reaction RuO(PhEt)* → RuO* + PhEt* on Ru(0001), PhEt: ethylbenzene
functional: rev-vdW-DF2
remark: DFT didn't follow the whole path; an earlier saddle may be higher
Ru–C distance in the transition state, breaking bond: 3.43 Å
magnitude of the imaginary frequency at the transition state in the rigid-slab approximation: 79 cm^-1
net Bader charge on the adsorbate in the activated complex: -1.00 e
ZPE(TS) − ZPE(reactant state): -0.14 eV